DFT results

## Cu (Fm-3m, no. 225), decohesion at a (111) layer of magnesium atoms substituting for copper, 4.52 Mg per nm² or 1 per 4 primitive cells of the plane, neutral cell, cut between atomic planes 2.06 Å apart
DFT (r2SCAN) results
remark: not checked against measurements
relaxed cleavage energy (sum over both faces): 2.66 J m⁻²

## Co (P63/mmc), cleavage through a sheet of As on Co sites in the (0001) plane, 4.78 As per nm² or 1 per 4 primitive cells of the plane, neutral cell, cut between atomic planes 1.98 Å apart
RPBE on rescaled PBEsol geometries results
remark: not checked against measurements
relaxed cleavage energy (sum over both faces): 2.80 J m⁻²

## SiC (F-43m, no. 216), cleavage along the (110) plane, cut between atomic planes 1.54 Å apart, with Si and C outermost on both sides
DFT (r2SCAN) results
remark: not checked against measurements
relaxed work of separation W_sep in the 1×1 surface cell (both surfaces combined): 6.40 J m⁻²
rigid decohesion energy (sum over both surfaces, no relaxation): 8.13 J m⁻²
peak tensile stress in unrelaxed cleavage: 57.9 GPa
opening displacement at peak traction: 0.6 Å
unrelaxed work of separation per bond broken: 3.40 eV

## Ru (P63/mmc, no. 194), cleavage along the (01-12) plane, cut between atomic planes 0.53 Å apart
r²SCAN+rVV10 on r²SCAN geometries results
remark: not checked against measurements
relaxed work of separation W_sep in the 1×1 surface cell (both surfaces combined): 7.52 J m⁻²
rigid decohesion energy (sum over both surfaces, no relaxation): 7.89 J m⁻²
maximum traction under rigid separation (estimated at the r2SCAN peak-traction opening): 45.4 GPa

## Mo (Im-3m, no. 229), cleavage along the (211) plane, cut between atomic planes 1.29 Å apart
r²SCAN+rVV10 on r²SCAN geometries results
remark: not checked against measurements
relaxed work of separation W_sep in the 1×1 surface cell (both surfaces combined): 6.96 J m⁻²
rigid decohesion energy (sum over both surfaces, no relaxation): 7.59 J m⁻²
maximum traction under rigid separation (estimated at the r2SCAN peak-traction opening): 41.2 GPa

## Al2O3 (R-3c, no. 167), cleavage along the (10-11) plane, corundum-type structure, cut between atomic planes 0.44 Å apart, with O outermost on both sides
PBEsol on rescaled r²SCAN geometries results
remark: not checked against measurements
relaxed work of separation W_sep in the 1×1 surface cell (both surfaces combined): 4.72 J m⁻²
rigid decohesion energy (sum over both surfaces, no relaxation): 7.10 J m⁻²
maximum traction under rigid separation (estimated at the r2SCAN peak-traction opening): 50.6 GPa

## Fe (Im-3m), cleavage through a sheet of Pd on Fe sites in the (110) plane, 4.55 Pd per nm² or 1 per 4 primitive cells of the plane, neutral cell, cut between atomic planes 1.97 Å apart
r²SCAN on rescaled PBEsol geometries results
remark: not checked against measurements
relaxed cleavage energy (sum over both faces): 4.64 J m⁻²

## Al (Fm-3m), cleavage through a sheet of Pt on Al sites in the (111) plane, 3.63 Pt per nm² or 1 per 4 primitive cells of the plane, neutral cell, cut between atomic planes 2.30 Å apart
DFT (r2SCAN) results
remark: not checked against measurements
relaxed cleavage energy (sum over both faces): 1.874 J m⁻²

## Si (Fd-3m, no. 227), cleavage along the (210) plane, cut between atomic planes 0.61 Å apart
r²SCAN+rVV10 on r²SCAN geometries results
remark: not checked against measurements
relaxed work of separation W_sep in the 1×1 surface cell (both surfaces combined): 3.67 J m⁻²
rigid decohesion energy (sum over both surfaces, no relaxation): 4.76 J m⁻²
maximum traction under rigid separation (estimated at the r2SCAN peak-traction opening): 31.0 GPa

## MgO (Fm-3m, no. 225), cleavage along the (211) plane, with a stepped cut in a cell of 5.93 × 7.27 Å
r²SCAN+rVV10 on r²SCAN geometries results
remark: not checked against measurements
relaxed W_sep (two-surface total, lowest-energy r2SCAN geometry found): 5.02 J m⁻²

## AlRh (Pm-3m, no. 221), cleavage along the (100) plane, cut between atomic planes 1.49 Å apart, with Al outermost on one side and Rh on the other
r²SCAN+rVV10 on r²SCAN geometries results
remark: not checked against measurements; r2SCAN probably overstates the clean faces' magnetism
relaxed work of separation W_sep in the 1×1 surface cell (both surfaces combined): 6.54 J m⁻²
rigid decohesion energy (sum over both surfaces, no relaxation): 6.91 J m⁻²
maximum traction under rigid separation (estimated at the r2SCAN peak-traction opening): 35.5 GPa

## AlRu (Pm-3m, no. 221), cleavage along the (210) plane, cut between atomic planes 0.67 Å apart, with Ru outermost on one side and Al on the other
PBEsol on rescaled r²SCAN geometries results
remark: not checked against measurements; may be of another magnetic state
relaxed work of separation W_sep in the 1×1 surface cell (both surfaces combined): 5.68 J m⁻²
rigid decohesion energy (sum over both surfaces, no relaxation): 5.94 J m⁻²
maximum traction under rigid separation (estimated at the r2SCAN peak-traction opening): 35.5 GPa

## In (I4/mmm, no. 139), cleavage along the (101) plane, body-centred tetragonal structure, cut between atomic planes 2.72 Å apart
RPBE on rescaled r²SCAN geometries results
remark: not checked against measurements; in r2SCAN the structure is unstable, or nearly so, even before it's strained
relaxed work of separation W_sep in the 1×1 surface cell (both surfaces combined): 0.434 J m⁻²
rigid decohesion energy (sum over both surfaces, no relaxation): 0.434 J m⁻²
maximum traction under rigid separation (estimated at the r2SCAN peak-traction opening): 3.33 GPa

## Rh (Fm-3m, no. 225), decohesion at a (111) layer of germanium atoms substituting for rhodium, 4.0 Ge per nm² or 1 per 4 primitive cells of the plane, neutral cell, cut between atomic planes 2.19 Å apart
DFT (r2SCAN) results
remark: not checked against measurements
relaxed cleavage energy (sum over both faces): 4.02 J m⁻²

## AlN (P63mc, no. 186), cleavage along the (10-10) plane, wurtzite structure, cut between atomic planes 1.79 Å apart, with Al and N outermost on both sides
PBEsol on rescaled r²SCAN geometries results
remark: not checked against measurements
relaxed work of separation W_sep in the 1×1 surface cell (both surfaces combined): 4.70 J m⁻²
rigid decohesion energy (sum over both surfaces, no relaxation): 5.67 J m⁻²
maximum traction under rigid separation (estimated at the r2SCAN peak-traction opening): 42.1 GPa

## HfN (Fm-3m, no. 225), cleavage along the (110) plane, with a stepped cut in a cell of 4.52 × 6.40 Å
r²SCAN+rVV10 on r²SCAN geometries results
remark: not checked against measurements; r2SCAN probably overstates the clean faces' magnetism
relaxed W_sep (two-surface total, lowest-energy r2SCAN geometry found): 5.31 J m⁻²